First-principles data

| Compound | Space group | System | Method | Remark | Formation energy [eV/atom] |
|---|---|---|---|---|---|
| SbGe2 | P2 | - | r2SCAN | doubtful: it includes the strain energy of another functional's geometry | 0.35 |
| G-phase Ta₆Ni₁₆Si₇ | - | - | PET-OMat-S (machine-learned potential) | - | -0.60 |
| Mg3ZnCd2Te6 | P31m | - | TPSS | doubtful: it includes the strain energy of another functional's geometry | -0.66 |
| In₄PAs₃ | Pmm2, orthorhombic | - | PET-OMAD-S (machine-learned potential) | - | -0.20 |
| LaThW₂B₈ | Amm2, orthorhombic | - | PBEsol | - | -0.54 |
| AlB₂N₃ | Cmc2₁, orthorhombic | - | PBEsol | - | -1.27 |
| InAlTe₃ | Cm, monoclinic | ultrathin sheet, 1-layer | PBE+D3(BJ) | - | -0.20 |
| MgZn₂O₃ | Imm2, orthorhombic | - | PBE | doubtful: it includes the strain energy of another functional's geometry | -1.80 |
| Ba₂SrZr₂SnO₉ | Cmmm, orthorhombic | - | MACE-MPA-0 (machine-learned potential) | - | -3.03 |
| Hf2CrN3 | P-3m1 | - | PET-OMat-S (machine-learned potential) | - | -1.36 |
| TiNbGa₂ | Pmmm, orthorhombic | - | MACE-MPA-0 (machine-learned potential) | - | -0.39 |
| GeSb₂Se₄ | R3m, rhombohedral | ultrathin sheet, 1-layer | r2SCAN | doubtful: it includes the strain energy of another functional's geometry | -0.21 |